First-principles data

bare Ru(0001) versus amorphous TiO2 with 4.1 OH per nm², initial uptake of tris(acetylacetonato)ruthenium with no inhibitor, precursor at 10 Pa
functional: transition-state theory on optB88-vdW//r²SCAN+rVV10 (no better than guessing on published processes)
remark: r2SCAN+rVV10 missed its lab check on sticking probabilities; first steps on ideal surfaces, not a film's selectivity; one patch of a glass that a learned potential made; the limits are for a further step that takes 1 s or no time; this approach missed its lab check on selectivity; uptake on Ru(0001) may be too high; uptake on TiO2 may be too high
lower estimate of log10 of the relative uptake rate, Ru(0001) vs. TiO2, at T = 150 °C: 0.0
log10(uptake rate on Ru(0001) / uptake rate on TiO2) at 150 °C, upper limit: 3.6